Compound; Case; Functional; Remark; Result
antiparallel bilayer of PtS2 on H-MoTe2 in AbA CbA stacking; stacking listed bottom to top, anions in uppercase, layers strained to a common in-plane lattice constant; rev-vdW-DF2; not checked against measurements; "VBM energy with the top-side vacuum level set to zero -5.505 eV; CB edge position vs. top vacuum level -4.800 eV"
5-layer stack of MoS2 in AbA CaC AbA CaC AcA stacking; stacking sequence read from the bottom up, capital letters denote anions; r²SCAN+rVV10; not checked against measurements; "valence-band maximum (VBM) at Γ vs. vacuum above the slab -5.489 eV; VBM weight on layer 1 from the bottom 6 %; VBM weight on layer 2 from the bottom 27 %; VBM weight on layer 3 from the bottom 42 %; VBM weight on layer 4 from the bottom 21 %; VBM weight on layer 5 from the bottom 3 %"
SnS monolayer (SnS structure type); under +2% uniaxial strain along the zigzag direction, armchair lattice constant fixed, relaxed from a polar initial structure; r²SCAN; not checked against measurements; "VBM energy with the top-side vacuum level set to zero -5.054 eV; CB edge position vs. top vacuum level -3.033 eV"
3-layer stack of GaSe in AbbA BaaB AbbA stacking; stacking sequence read from the bottom up, capital letters denote anions; optB86b-vdW; not checked against measurements; "VBM energy with the top-side vacuum level set to zero -5.497 eV; CB edge position vs. top vacuum level -4.246 eV"
1L-SnS2 on polar 1L-CuInP2Se6; √3×√3 overlayer rotated by 30° on a 1×1 polar layer strained to match it, the polar layer's out-of-plane polarization pointing away from SnS2, which sits on the face lacking Cu; rev-vdW-DF2; not checked against measurements; "VBM energy with the top-side vacuum level set to zero -6.000 eV; CB edge position vs. top vacuum level -5.409 eV"
3-layer stack of α-In2Se3 (fourfold side down) in AbBcA BcCaB CaAbC stacking; stacking sequence read from the bottom up, capital letters denote anions; r²SCAN+rVV10; "not checked against measurements; rough, as the gap is nearly or fully closed"; "VBM with respect to the top-side vacuum level (at 0.30 of the way from Γ to M) -6.707 eV; VBM weight on layer 1 from the bottom 0.00 %; VBM weight on layer 2 from the bottom 0.00 %; VBM weight on layer 3 from the bottom 100 %; conduction band edge at Γ with respect to the vacuum level above the slab -6.781 eV; layer 1 contribution to the CBM (layers counted from the bottom) 0.00 %"
5-layer-thick WS2 film stacked AbA-BaB-AcA-CbC-BcB; stacking sequence read from the bottom up, capital letters denote anions; LDA; not checked against measurements; "VBM energy with the top-side vacuum level set to zero -5.338 eV; CB edge position vs. top vacuum level -4.437 eV"
an antiparallel bilayer of SnS2 in AbC AcB stacking; at -4% biaxial strain, sites lettered from the bottom, anions in capitals; rev-vdW-DF2 with spin-orbit coupling; not checked against measurements; "VBM with respect to the top-side vacuum level (at 0.19 of the way from Γ to M) -6.532 eV; VBM weight on layer 1 from the bottom 56 %; VBM weight on layer 2 from the bottom 44 %; E_CBM(M) − E_vac (top side) -5.336 eV; layer 1 contribution to the CBM (layers counted from the bottom) 40 %; layer 2 contribution to the CBM (layers counted from the bottom) 60 %"